Simulation summary

Within r2SCAN meta-GGA, Ag₂In (Pnma) is found to have a unit-cell edge length a of 6.010 angstrom, a lattice constant b of 4.241 angstrom, a lattice parameter c of 8.882 angstrom, a mass density of 9.700 g/cm^3, an average nearest-neighbour interatomic distance of 2.932 angstrom and a minimum nearest-neighbour distance of 2.920 angstrom. Within r2SCAN meta-GGA, Ir on the Ti site in half-Heusler TiPtGe (F4̄3m) (sublattice concentration 1/8) is found to have a unit-cell edge length a of 5.956 angstrom, an average nearest-neighbor distance at the 4-coordinate dopant site of 2.595 angstrom and a relative change in volume per atom of 0.343 %. S on the N site (site 1 of 6) in ordered In₀.₆₂₅Al₀.₃₇₅N (Pm) (sublattice concentration 1/16) was studied in r2SCAN meta-GGA, where its unit-cell edge length a equals 5.469 angstrom, its lattice constant b equals 6.823 angstrom, its lattice parameter c equals 5.968 angstrom, its average nearest-neighbor distance at the 4-coordinate dopant site equals 2.456 angstrom and its relative change in volume per atom equals 3.756 %. Within r2SCAN meta-GGA, F on the O site (site 1 of 2) in K₂Zn₃O₄ (C2/c) (sublattice concentration 1/16) is found to have a unit-cell edge length a of 14.78 angstrom, a lattice constant b of 6.393 angstrom, a lattice parameter c of 5.817 angstrom and a relative change in volume per atom of 2.360 %. Within r2SCAN meta-GGA, Pd on the Si site (site 1 of 4) in 8H-SiC (12.5% Pd substitution) is found to have a unit-cell edge length a of 3.077 angstrom, a lattice parameter c of 20.72 angstrom, an average nearest-neighbor distance at the 4-coordinate dopant site of 2.080 angstrom and a relative change in volume per atom of 2.835 %. B on the S site in LaCu₂Bi₂S₂O₄ (C2/m) (sublattice concentration 1/8) was studied in r²SCAN+D3(BJ), where its unit-cell edge length a equals 5.537 angstrom, its lattice constant b equals 5.537 angstrom, its lattice parameter c equals 12.07 angstrom, its average nearest-neighbor distance at the 4-coordinate dopant site equals 1.965 angstrom and its relative change in volume per atom equals -0.696 %. MgGeSb₂ (P3m1) was studied in r2SCAN meta-GGA, where its unit-cell edge length a equals 4.460 angstrom, its lattice parameter c equals 7.423 angstrom, its mass density equals 4.421 g/cm^3, its average nearest-neighbour interatomic distance equals 2.670 angstrom and its minimum nearest-neighbour distance equals 2.590 angstrom. Within r2SCAN meta-GGA, AuCu₂Sn₄ (R3̄m) is found to have a unit-cell edge length a of 4.372 angstrom, a lattice parameter c of 26.92 angstrom, a mass density of 8.929 g/cm^3, an average nearest-neighbour interatomic distance of 2.716 angstrom and a minimum nearest-neighbour distance of 2.659 angstrom.